DFT results

Task: estimate the r²SCAN result for Sr2Mg3Ga2 (C2/m).
Answer: product of resistivity and electron mean free path along the least favourable axis 31.1 ×10⁻¹⁶ Ω m²

Task: estimate the r2SCAN+U result for BaFe2Nb4O14 (P-1).
Answer: conduction-band effective mass 26.00 m₀